formula  symmetry  system  functional  remark  result
Ta2Nb4CN2  C2  -1% uniaxial strain along [001]  r²SCAN  -  density of states within about 0.2 eV of the Fermi level 0.304 states/eV per atom; energy relative to the unstrained cell 1.571 meV/atom; uniaxial stress, positive in tension -3.742 GPa
Ru2Cu  P4/mmm  on the lattice of Al2Cu  revPBE  -  density of states within about 0.2 eV of the Fermi level 1.698 states/eV per atom; mean Fermi velocity 3.142 10⁵ m/s; spin polarisation near the Fermi level 1.52 %; largest spin moment on one atom 0.586 μB
LuAu2B2C  I4/mmm  on the lattice of LuNi2B2C  MS2  -  density of states within about 0.2 eV of the Fermi level 0.225 states/eV per atom
Pb4GeSn3  P2  +2% uniaxial strain along [001]  r²SCAN  -  density of states within about 0.2 eV of the Fermi level 0.156 states/eV per atom; energy relative to the unstrained cell 1.443 meV/atom; uniaxial stress, positive in tension 0.668 GPa
MnCo  P-6m2  -  r²SCAN  -  density of states within about 0.2 eV of the Fermi level 1.289 states/eV per atom; mean Fermi velocity 3.184 10⁵ m/s
LaZn2AlAs  P4/nmm  on the lattice of LaZn2InAs  GGA-PBE  -  density of states within about 0.2 eV of the Fermi level 0.379 states/eV per atom
B2 VMn  -  -  GGA-PBE  doubtful  density of states within about 0.2 eV of the Fermi level 0.361 states/eV per atom
Ba6ZrSnO2  P4/mmm  +3% uniaxial strain along [001]  GGA-PBEsol  -  density of states within about 0.2 eV of the Fermi level 1.188 states/eV per atom